{"formula": "(11-20) rhombohedral Ta2NbWC3 surface", "sg": "R3m", "case": "film thickness 4.6 Å", "xc": "r2SCAN+SOC", "WF [eV]": 4.00}
{"formula": "(100) tetragonal ScAlGe surface", "sg": "P4/nmm", "case": "film thickness 3.9 Å", "xc": "BEEF-vdW", "WF [eV]": 4.13}
{"formula": "(100) tetragonal Sc5GeTe4 surface", "sg": "I4/m", "case": "film thickness 18.2 Å", "xc": "HSE03", "WF [eV]": 3.12}
{"formula": "BaGa2Al4", "case": "(110) slab, thickness ≈ 9 Å, indices referred to the ordered cell, Ge substituted for the outermost Ga", "xc": "optB88-vdW", "WF [eV]": 4.11}
{"formula": "(100) tetragonal Ta3Mo5 surface", "sg": "I4mm", "case": "film thickness 11.2 Å", "xc": "HSE06", "WF [eV]": 4.64}
{"formula": "(100) D023 MgAg3 surface", "case": "film thickness 8.1 Å", "xc": "r²SCAN", "WF [eV]": 3.94}
{"formula": "(10-10) hexagonal MoCo5 surface", "sg": "P-62m", "case": "film thickness 3.8 Å", "xc": "HSEsol", "remark": "doubtful", "WF [eV]": 4.11}
{"formula": "(100) tetragonal Hf2Si surface", "sg": "I4/mcm", "case": "film thickness 13.0 Å", "xc": "HISS", "WF [eV]": 2.72}
{"formula": "MgSc3In2", "sg": "P-3m1", "case": "(10-10) surface, 8.6 Å film", "xc": "r²SCAN", "WF [eV]": 3.67}
{"formula": "Sc4Ru3Ga", "sg": "R-3m", "case": "(10-10) surface, 5.2 Å film", "xc": "HSE06", "WF [eV]": 3.50}
{"formula": "(001) orthorhombic TaPt2Pd surface", "sg": "Pmmn", "case": "film thickness 14.5 Å", "xc": "r²SCAN", "WF [eV]": 5.12}
{"formula": "(11-20) rhombohedral CaScSe2 surface", "sg": "R-3m", "case": "film thickness 5.9 Å", "xc": "HSE06", "WF [eV]": 2.52}
{"formula": "orthorhombic WReSe4", "sg": "Pmmn", "case": "two-dimensional crystal, layer count 3", "xc": "r²SCAN", "WF [eV]": 4.27}
{"formula": "Sc2Ru3Al", "sg": "Cmmm", "case": "(100) surface, 4.3 Å film", "xc": "r2SCAN+SOC", "WF [eV]": 3.81}
{"formula": "(001) tetragonal Ti5Se4 surface", "sg": "I4/m", "case": "film thickness 5.1 Å", "xc": "r²SCAN", "WF [eV]": 3.66}
{"formula": "MoCoGa", "sg": "F-43m", "case": "(110) surface, 5.9 Å film", "xc": "r2SCAN+rVV10", "WF [eV]": 4.52}